Simulation summary

K2Ca3Cl8 [C2/m, #12] by r2SCAN+rVV10 → V/N 31 Å^3/atom
Mg2Ag5Au5 [C2/m, #12] by r²SCAN → V/N 17 Å^3/atom